Calculated properties

Crystal; Space group; System; Method; Remark; Result
HfZrO₄ (hafnium zirconate); No. 7; W_{Hf} center, μ_tot(q = -5) = 1 μB, μ_tot(q = -6) = 0 μB; HSE06; "one charge is never the lowest (negative U); the same atoms are lower as another defect; a lower electronic state was found; an unsure charge correction; such energies were too low in their lab check"; vertical defect-to-conduction-band transition energy, initial charge -6 1.18 eV
monoclinic HfO2; P21/c; Nb on Hf's site next to a vacancy of O, on the O site with 4 Hf neighbours at a mean 2.20 Å, net spin 1 μB at charge -2 and 2 μB at charge -3, in a metastable form at charge -3; DD-r2SCAN; such values missed their lab check; vertical defect-to-conduction-band transition energy, initial charge -3 1.18 eV
Si (elemental silicon); -; V_{Si}-Te_{Si}, μ_tot(q = -1) = 1 μB, μ_tot(q = -2) = 0 μB; r2SCAN; "it has rearranged away from the named sites; such energies were too low in their lab check"; "vertical defect-to-conduction-band transition energy, initial charge -2 0.16 eV; Eem^vert (h⁺ capture, initial q = -2) 0.62 eV"
bixbyite diindium trioxide; -; Hᵢ-V_{O}, μ_tot(q = +3) = 0 μB, μ_tot(q = +2) = 1 μB; HSE06; "one charge is never the lowest (negative U); the pair isn't bound at some charges; such energies were too low in their lab check"; vertical defect-to-conduction-band transition energy, initial charge +2 0.85 eV
β-Ga2O3; C2/m; Fe on Ga's site, on the Ga site with 6 O neighbours at a mean 2.00 Å, net spin 4 μB at charge +1 and 5 μB at charge 0; r2SCAN; "the spin is unsure; the host also self-traps holes; such energies were too low in their lab check"; vertical optical ionization energy, hole to the valence band, initial charge state +1 1.54 eV
4H-carborundum; No. 186; Cᵢ center, total magnetic moment 2 μB for q = 0 and 1 μB for q = -1, metastable configuration at q = 0; HSE06; such energies were too low in their lab check; "vertical defect-to-conduction-band transition energy, initial charge -1 1.74 eV; Eem^vert (h⁺ capture, initial q = -1) 1.40 eV"
α-quartz SiO2; P3221; C on Si's site, net spin 1 μB at charge -1 and 0 μB at charge -2; HSE06; "it has rearranged away from the named sites; one charge is never the lowest (negative U); the same atoms are lower as another defect; a lower electronic state was found; such energies were too low in their lab check"; "vertical defect-to-conduction-band transition energy, initial charge -2 2.57 eV; Eem^vert (h⁺ capture, initial q = -2) 5.25 eV"
beta-Si3N4; P63/m; interstitial Rh, net spin 1 μB at charge -2 and 0 μB at charge -3; r2SCAN; "one charge is never the lowest (negative U); the same atoms are lower as another defect; such energies were too low in their lab check"; "vertical defect-to-conduction-band transition energy, initial charge -3 2.10 eV; Eem^vert (h⁺ capture, initial q = -3) 2.89 eV"
CuAu-type InGaAs₂; -; V_{Ga} center, μ_tot(q = -1) = 0 μB, μ_tot(q = -2) = 1 μB; r2SCAN; "the spin is unsure; may be a broken-symmetry spin state; depends on the cell's size; such energies were too low in their lab check"; vertical optical ionization energy, hole to the valence band, initial charge state -1 0.29 eV
GaN (gallium mononitride); -; V_{N}-Sc_{Ga}, μ_tot(q = 0) = 1 μB, μ_tot(q = -1) = 2 μB; r2SCAN; "the spin is unsure; one charge would lose its carrier to a band; such energies were too low in their lab check"; "vertical defect-to-conduction-band transition energy, initial charge -1 0.45 eV; Eem^vert (h⁺ capture, initial q = -1) 1.92 eV"
m-zirconium(IV) oxide; -; Re_{Zr} center, μ_tot(q = -2) = 1 μB, μ_tot(q = -3) = 0 μB; r2SCAN; "one charge is never the lowest (negative U); the spin is unsure; a lower electronic state was found; such energies were too low in their lab check"; vertical defect-to-conduction-band transition energy, initial charge -3 1.06 eV
A-type lanthanum sesquioxide; -; Mn_{La} center, μ_tot(q = +4) = 2 μB, μ_tot(q = +3) = 1 μB; DD-r2SCAN; "the spin is unsure; may be a broken-symmetry spin state; the host also self-traps holes; such values missed their lab check"; vertical optical ionization energy, hole to the valence band, initial charge state +4 2.14 eV
α-aluminum(III) oxide; -; Coᵢ center, μ_tot(q = -1) = 0 μB, μ_tot(q = -2) = 1 μB; DD-r2SCAN; "a lower electronic state was found; such values missed their lab check"; "vertical defect-to-conduction-band transition energy, initial charge -2 4.82 eV; Eem^vert (h⁺ capture, initial q = -2) 5.33 eV"
InGaZnO₄ (indium gallium zinc oxide); No. 10; Co_{Ga} center, ordered cation arrangement, net magnetization 4 μB (q = 0), 3 μB (q = -1); HSE06; such energies were too low in their lab check; "vertical defect-to-conduction-band transition energy, initial charge -1 1.96 eV; Eem^vert (h⁺ capture, initial q = -1) 1.06 eV"
zinc-blende SiGe; No. 216; Bᵢ center, ordered alloy, total magnetic moment 1 μB for q = 0 and 0 μB for q = -1, metastable configuration for q = -1; r2SCAN; "one charge is never the lowest (negative U); a lower electronic state was found; such energies were too low in their lab check"; "vertical defect-to-conduction-band transition energy, initial charge -1 0.29 eV; Eem^vert (h⁺ capture, initial q = -1) 0.48 eV"
wurtzite AlN; P63mc; interstitial H, net spin 0 μB at charge +1 and 1 μB at charge 0, in a metastable form at charge 0; DD-r2SCAN; "one charge is never the lowest (negative U); such values missed their lab check"; "vertical defect-to-conduction-band transition energy, initial charge 0 3.08 eV; Eem^vert (h⁺ capture, initial q = 0) 3.56 eV"